When B82-Zr2Al in P63/mmc is calculated with r2SCAN+rVV10, the enthalpy of formation is -0.39 eV/atom.
We ran r2SCAN+rVV10 on Ba3In4Bi4 in C2/m and found that its enthalpy of formation is -0.64 eV/atom.